Calculated properties

According to r2SCAN+U, triclinic Mg2MnSbO6 (P1) has a computed electronic band gap of 1.48 eV. According to r2SCAN meta-GGA, tetragonal ScAu2Zn2 (I4/mmm) has a cell volume per atom of 17.8 Å³ per atom. At the r2SCAN+rVV10 level, the 121Sb Mössbauer spectrum of orthorhombic Ta2Sb2S7 (Imm2) shows a δIS (Sb, rel. to InSb) of -3.88 mm/s, a quadrupole coupling eQV_zz at the Sb site of 9.33 mm/s, an EFG tensor eigenvalue Vzz for Sb of -21.3 ×10²¹ V/m² and an EFG asymmetry parameter η at the Sb site of 0.45. According to r2SCAN meta-GGA, La3Ni3Al2 (Pnma) has an occupation n_5d per La atom of 2.3, a centre of gravity of the occupied La 5d states with respect to the Fermi energy of -1.94 eV, an occupation n_4f per La atom of 0.2, a centre of gravity of the occupied La 4f states with respect to the Fermi energy of -1.43 eV, an occupation n_3d per Ni atom of 8.9 and a centre of gravity of the occupied Ni 3d states with respect to the Fermi energy of -1.93 eV.